Formula & System & Functional & Remark & Average bond length for the stretching mode [angstrom] \\
\hline
SiO2(101) (α-cristobalite, 4.9 single silanols/nm²) & band of the symmetric C-H stretch of CH3 bonded to C (one mode per cell) at the reacting site after the step Hf-O-H* + ZnEt2 → Hf-O-ZnEt* + C2H6 (earlier: HfCl4 binds at O-H and loses Cl as HCl, then H2O replaces the grafted group's Cl with OH, releasing HCl (three times)), cell covering 1.6 square nanometres & rev-vdW-DF2 & the product may have lower forms & 1.105 \\